Simulation summary

Crystal; System; Method; Remark; Core-level O 1s binding-energy shift (relative to O bonded to H and C in gaseous MeOH, after adding the adsorbate-free surface's work function) [eV]
clean Mo(110); "O atom (in CH2O; bonded to C, and to 2 Mo of the surface) of the adsorbed product of the step OMe* → H2C=O* + H* (earlier: OMe is adsorbed alone), coverage 0.89 per nm²"; RPBE ΔSCF on r2SCAN+rVV10 geometries; "not checked against measurements; the product may have lower forms"; -3.38